DFT results

alpha-aluminum(III) oxide, Pt_i defect, at the global minimum of its migration energy profile | PBEsol (remark: a rival form or path lies close; not checked against measurements) | relaxation volume (charge +2, Fermi level at the valence band top) 22.4 Å³ | relaxation volume (charge +2, Fermi level at the conduction band bottom) 38.8 Å³
monoclinic hafnium(IV) oxide [P21/c, no. 14], (Nb_Hf–Al_Hf) defect complex, minimum-energy configuration at every charge state | r²SCAN (remark: not checked against measurements) | relaxation volume (charge 0) -7.2 Å³ | slope of the formation energy with tensile biaxial strain in the (001) plane (charge 0) 243 meV/% | slope of the formation energy with tensile strain under uniaxial stress along [100] (charge 0) 50 meV/%
4H-carborundum [P63mc, no. 186], (Ti_Si–N_C) defect complex, minimum-energy configuration at every charge state | HSE06 (remark: not checked against measurements) | relaxation volume (charge +1, Fermi level at the valence band top) 2.2 Å³ | relaxation volume (charge +1, Fermi level at the conduction band bottom) 2.5 Å³ | slope of the formation energy with tensile biaxial strain in the (001) plane (charge +1, Fermi level at the valence band top) -145 meV/% | slope of the formation energy with tensile strain under uniaxial stress along [100] (charge +1, Fermi level at the valence band top, minimum over orientations) -74 meV/% | slope of the formation energy with tensile strain under uniaxial stress along [100] (charge +1, Fermi level at the valence band top, maximum over orientations) -24 meV/%